Computed values

AuCaAs (No. 194) / r²SCAN / ε″ (interband, 3 eV): 15 / ε″ (interband, 5 eV): 7.2
Ru2Y3Ge3 (No. 63) / r²SCAN / ε_1 at 633 nm: 4.3 / ε″(633 nm): 14
AgLaBaSi3 (No. 69) / r²SCAN / size of the La NMR quadrupolar coupling C_Q: 7.13 MHz / highest La NQR frequency: 1.53 MHz / V_zz(Ag): 16.2 ×10²¹ V/m² / silver electric field gradient (EFG) asymmetry parameter: 0.12
Pb3Po2Br2 (No. 12) / r2SCAN+rVV10 / density of states effective mass for electrons: 0.40 m₀ / electron effective density of states (Nc) at room temperature: 6.4e+18 cm⁻³ / energy separation to the next conduction band: 0.57 eV / effective mass of a hole (m*_h): 0.21 m₀ / m_dh*: 0.40 m₀ / VB effective density of states at room temperature: 6.3e+18 cm⁻³